Crystal  Space group  System  Method  Remark  Result
a shorted capacitor of wurtzite AlN (0001) between IrAl(110) electrodes  -  8 cation planes thick, CsCl-type IrAl strained to fit the film, abrupt single-domain model, polarized from bottom to top, with one N moved from the film's outermost layer into the electrode at the bottom interface, one per 83 Å², neutral cell, planes counted from the interface that the polarization points away from  r²SCAN+rVV10  not checked against measurements; the electrode is strained by up to 5.8%; an electrode reconstructed  local density of states at the Fermi energy in cation plane 7 0.0038 per eV per cation; local density of states at the Fermi energy in cation plane 8 0.013 per eV per cation
zinc blende Si0.5Ge0.5  F-43m  Tc at the Si position (TcSi), alloy with ordered site occupancy, spin-only moment 1 μ_B at charge state 0, 0 μ_B at charge state -1  DD-r²SCAN  such values missed their lab check  relaxation energy in charge state 0, from the equilibrium geometry of charge state -1 0.05 eV; electron–phonon coupling strength (Huang–Rhys factor) in charge state 0, from the geometry of charge state -1 2.1; effective vibrational energy ħΩ of the charge 0 state along the 0/-1 configuration coordinate 25 meV; relaxation energy in charge state -1, from the equilibrium geometry of charge state 0 0.06 eV; electron–phonon coupling strength (Huang–Rhys factor) in charge state -1, from the geometry of charge state 0 2.1; effective vibrational energy ħΩ of the charge -1 state along the 0/-1 configuration coordinate 26 meV
a-InGaZnO4 model prepared by cooling at 270 K/ps  -  Zn atom (bonded to 4 O; 3.93 Å from the defect) at an O vacancy holding two H (charge +2; as one H on metal and a hydroxyl; the missing O was bonded to 2 In and 1 Ga; nearest metals Ga at 1.8 Å, In at 2.4 Å, Zn at 2.9 Å, In at 3.0 Å and In at 3.7 Å)  r²SCAN  such values missed their lab check; a learned potential made the glass  nuclear quadrupole coupling constant C_Q of ⁶⁷Zn 19.4 MHz; asymmetry parameter η of the electric field gradient tensor 0.78
Cr + Tc system (two neutral atoms in free space)  -  b = 0 trajectory on the lowest electronic state found, as a function of relative translational energy  scalar-relativistic PBE0  not checked against measurements  distance of closest approach r0 at E = 1000 eV 0.592 Å; distance of closest approach r0 at E = 3000 eV 0.4103 Å
[In(C2H4NO2)(H2O)4]2+ (solvent: water)  -  octahedral, singlet, ligand bound by 1 amine N and 1 carboxyl O; ligand, in any protonation state: glycinate  B3LYP-D4/C-PCM with no outer waters  -  bond distance between the indium centre and the carboxyl O donor atom 2.143 Å; In–N(amine) bond length 2.230 Å; shortest bond distance between indium and an aqua ligand 2.208 Å; longest In–OH2 bond length 2.238 Å
gas-phase dissociation MoCp2Br⁻ → MoCpBr + Cp⁻  -  -  ωB97M-V//ωB97X-D3(BJ)  not checked against measurements  ΔE_diss(0 K) 3.03 eV
tetragonal BaTiO3  -  W interstitial (W_i)  r²SCAN  the perfect host is probably unstable at 0 K; the spin is unsure; a lower state may be missing; the guest may have taken a host atom's site; this charge state isn't settled  local magnetic moment on the W atom in charge state +4, within its PAW sphere 0.50 μB; local magnetic moment on the W atom in charge state +3, within its PAW sphere -0.04 μB
gas-phase electron-impact dissociative ionization e + WSF → WS⁺ + F + 2e  -  -  CCSD(T)//ωB97X-D3(BJ)  not checked against measurements  reaction threshold energy from thermochemistry at 0 K 13.43 eV